Bi2Ti5Sn17O48 (C2/m) by r2SCANh -> net spin moment 0.00 μB/atom
Cs2Zr4O9 (No. 166) by r2SCAN+rVV10 -> net spin moment 0.00 μB/atom
TiFeGe (No. 62) by r²SCAN -> net spin moment 0.68 μB/atom
CsPa3O2N4 (No. 164) by r²SCAN -> net spin moment 0.00 μB/atom
CsTi4O8 (C2/m) by r²SCAN (remark: the magnetic order is undecided) -> net spin moment 0.08 μB/atom
BaInI3 (P21/c) by r²SCAN -> net spin moment 0.00 μB/atom
SrCaBe4Al4N8 (No. 83) by r²SCAN -> net spin moment 0.00 μB/atom
Zr5Ni2 (No. 194) by r²SCAN -> net spin moment 0.00 μB/atom
CuZn2AlS4 (No. 7) by HSE -> net spin moment 0.00 μB/atom
FeNi2Zn (No. 225) by r²SCAN -> net spin moment 1.06 μB/atom
Ag3SF (P1) by r2SCAN+rVV10 -> net spin moment 0.00 μB/atom
IrRe2O6 (No. 136) by r²SCAN -> net spin moment 0.00 μB/atom